Calculated properties

## m-zirconia, Mg atom occupying a Zr lattice site complexed with H at an interstitial site, charge 0, spin 1/2, about C1 symmetry, nucleus: Zr with 7 O at 2.05 to 2.31 Å, 2.12 Å from the atom with the most spin
hybrid DFT (HSE06) results
remark: this charge is never the stable one
quadrupole interaction constant eQV_zz/h for zirconium-91: -21.8 MHz
EFG asymmetry parameter η: 0.70
spin density integrated over the atom's Voronoi cell: -0.009 electrons
atomic s spin population ρs (PAW sphere): -0.002 electrons
net p-electron spin within the atom's projector augmented-wave sphere: -0.001 electrons
d contribution to the site's PAW-sphere spin magnetisation: -0.008 electrons